First-principles data

At the rev-vdW-DF2 level, the reaction of adsorbed cyclopentadienyl to give adsorbed CHCHCHCHCH on the (100) surface of rhodium (remark: this method missed its lab check) shows an activation barrier from the adsorbed reactant of 1.02 eV.
According to optB86b-vdW on r²SCAN geometries, interstitial silicon (Si(i)) diffusion in zirconium diboride (ZrB2) (P6/mmm, #191) (remark: not checked against measurements; a lower path may be missing) has a migration barrier (within the (001) plane) of 4.26 eV.
According to r²SCAN+rVV10, one N2 molecule in a-MgAl2O4 (site of lowest insertion energy in one supercell, nearest atom of the unperturbed glass 2.42 Å from its center, tightest contact N–Al 1.97 Å) (remark: not checked against measurements; a learned potential made the glass; the gas is partly an ion, which semilocal DFT favours) has a solution energy (from the free gas, negative if bound) of 1.86 eV and a zero-point correction to the solution energy of 0.10 eV.
At the r²SCAN+rVV10 level, GaN(0001) with F at three quarters of a monolayer relative to top Ga, after HF adsorption of 1.9 per nm² (surface unit cell of 1.05 nm²) (remark: a rebuilt layer, which a real surface needn't reach; from a provisional projection; the polar slab has an unscreened field) shows a mean H-N ICOHP (added H bonded to 1 N) of -8.91 eV and a mean H-N bond order ICOBI (added H bonded to 1 N) of 0.84.
According to binary-encounter-Bethe (BEB) theory on Hartree-Fock orbitals with an ωB97M-V threshold, gaseous InH3(NMe3) (name: trihydrido(trimethylamine)indium) (remark: this method missed its lab check) has a peak total electron-impact ionization cross section of 15.5 Å².
At the r²SCAN+rVV10 level, a parallel bilayer of CdI2-type ZnBr2 on GaSe in AbbA BcA stacking (sites lettered from the bottom, anions in capitals, strained to a common lattice) (remark: not checked against measurements; rough, as the fitted sliding curve is poor) shows an interlayer shear mode of rigid layers of 12.9 cm-1.
At the HSE06 on r²SCAN geometries level, a Ga atom (bonded to 4 O; 3.90 Å from the defect) at interstitial H (charge -1; as a hydroxyl; nearest metals Zn at 2.4 Å, Zn at 2.6 Å, Zn at 2.7 Å, Zn at 2.7 Å and Zn at 2.7 Å) in gallium zinc oxide (amorphous, 1 Ga per 5 Zn) (remark: such values missed their lab check; a learned potential made the glass; metals trap two of the electrons, and in HSE06 such forms are almost never as stable as charge +1; includes a lasting rearrangement of the glass) shows a quadrupole coupling C_Q of ⁷¹Ga of -11.9 MHz.
At the transition-state theory on r²SCAN+rVV10 level, the reaction Hf-O + H2 → Hf-H + H-O of one molecule with one Hf-O bond in a-HfAl2O5 (one typical site with d(Hf–O) = 2.11 Å, CN(attacked Hf) = 7 O, CN(leaving O) = 2 Al + 1 Hf, angles at O = 100° and 101° to this bond) (remark: not checked against measurements; a learned potential made the glass; other bonds change too; may be several orders of magnitude too high; the search is unsure in glasses with a metal; the attacked bond doesn't fully break; no tunnelling or back reaction) shows a log10 of the rate constant in s⁻¹ (once the molecule is beside the bond, 25 °C) of -15.0 and a log10 of the rate per bond in s⁻¹ (in equilibrium with the gas at 1 bar, 25 °C) of -38.8.
According to r2SCAN meta-GGA, a Zn atom (bonded to 4 O; 3.23 Å from the defect) at interstitial H (charge -1; as a hydroxyl; nearest metals Zn at 2.6 Å, Zn at 2.7 Å, Ga at 2.7 Å, In at 2.8 Å and Ga at 2.9 Å) in amorphous oxide with a metal composition of In:Ga:Zn = 1:3:2 (remark: such values missed their lab check; a learned potential made the glass; metals trap two of the electrons, and in HSE06 such forms are almost never as stable as charge +1) has a quadrupole coupling C_Q of ⁶⁷Zn of 13.4 MHz and a field-gradient asymmetry η of 0.81.
According to r²SCAN-D4//rev-vdW-DF2, solid Sr(C13H22N)2 (C13H22N has SMILES Cc1c(C)c(CCN(C)C)[c-](C)c1C) (molecular solid in R-3c, primitive cell of 6 formula units, assumed to pack like the corresponding barium compound) (remark: the same calculation in rev-vdW-DF2 missed its lab check on differences between like compounds) has a static sublimation energy (no vibrations) of 141.1 kJ/mol, a sublimation enthalpy at 298 K (estimated as the static energy minus 2RT) of 136.2 kJ/mol and a D4 dispersion part of the static sublimation energy of 88.2 kJ/mol.
According to LC-ωPBE-D3(BJ)/SMD//B3LYP-D4, H2O2 + In(OH)2(OInF2(H2O))(H2O) → InF2(OOH)(H2O) + In(OH)3(H2O) in aqueous solution (solutes in molecular (undissociated) form, 1 M in pure water, implicit solvation only) (remark: checked against only a few measurements) has a Gibbs energy of reaction at 25 °C of 58.6 kJ/mol.
According to r2SCAN meta-GGA, one impact of a neutral 5 eV Cl atom on NH2/NH-terminated amorphous Si3N4 after structural rearrangement (incident along the normal, aimed at a point 0.1 Å from the highest Si atom, on a line that passes 0.60 Å from H 0.7 Å above the top and 0.66 Å from N at the top, slab at 0 K, at the moment of the greatest force on the projectile) (remark: not checked against measurements; one trajectory, not a mean; a learned potential made the glass) has a potential energy (relative to the slab at rest and the projectile far away) of 2.86 eV.
According to PBEsol with a finer k-mesh on r²SCAN+rVV10 geometries, a short-circuited W(110)/HfO2(001)/W(110) capacitor with a polar Pca2_1 film (8 cation planes thick, bcc W strained to fit the film, abrupt single-domain model, polarization counted from cubic fluorite, with 1/2 O added for each outermost cation at its top interface, polarized toward the top interface) (remark: not checked against measurements; includes any change in the interface's reconstruction) has an energy change from the stoichiometric interface (relative to O2 at 0 K, uncorrected) of -4.00 eV per O added.
At the r²SCAN on HSE06 geometries level, the S(O)–Sn(Si) center in alpha-quartz silica (P3221, #154) (charge +3, spin 1/2, about C1 symmetry, nucleus: O with 2 Si at 1.62 Å, 2.86 Å from the atom with the most spin) shows a quadrupole coupling eQVzz/h of ¹⁷O of -5.08 MHz and a net spin on the atom (in its Voronoi cell) of 0.027 electrons.
At the r2SCAN meta-GGA level, intermetallic CuBe (Pm-3m, #221) ([111] tensile deformation with full transverse and shear relaxation) (remark: past the first instability in r2SCAN) shows a transverse strain (along [1-10], at 27.5% tensile strain) of -5.1 % and a transverse strain (along [1-10], at 30% tensile strain) of -5.7 %.
According to r2SCAN meta-GGA, the Co-C pair (Co on Cu's site and interstitial C) in Cu (Fm-3m) (108-site supercell) has a Co-C distance (in the most stable configuration found) of 1.77 Å.